OFR2 run on tetragonal Hf2O (space group No. 136) finished: electronic density of states near the Fermi level (within about 0.2 eV) = 0.425 states/eV per atom
HSE06 run on orthorhombic InAl3N3P (space group No. 38) finished: electronic density of states near the Fermi level (within about 0.2 eV) = 0.044 states/eV per atom
PBEsol run on orthorhombic ZrNi5 (space group No. 65) finished: electronic density of states near the Fermi level (within about 0.2 eV) = 1.009 states/eV per atom
r2SCAN run on rhombohedral InTi2C (space group No. 160), on the lattice of MgTi2C finished: electronic density of states near the Fermi level (within about 0.2 eV) = 0.354 states/eV per atom, average Fermi velocity = 4.027 10⁵ m/s
optB86b-vdW run on tetragonal LaAgSi (space group No. 109) finished: electronic density of states near the Fermi level (within about 0.2 eV) = 0.803 states/eV per atom
rSCAN run on tetragonal ZrV2N (space group No. 129), on the lattice of ZrTa2N finished: electronic density of states near the Fermi level (within about 0.2 eV) = 0.917 states/eV per atom
PBEsol+SOC run on monoclinic Mn2Fe2PdCo (space group No. 10) finished: electronic density of states near the Fermi level (within about 0.2 eV) = 1.126 states/eV per atom, largest single-site spin moment (m_max) = 3.199 Bohr magnetons, maximum absolute site-resolved orbital moment m_orb = 0.086 Bohr magnetons
r2SCAN run on HfPt2Ga (space group P63/mmc), +0.75% biaxial strain in the (11-20) plane finished: electronic density of states near the Fermi level (within about 0.2 eV) = 0.379 states/eV per atom, elastic strain energy = 1.741 meV atom⁻¹, mean biaxial stress (tension positive) = 2.162 GPa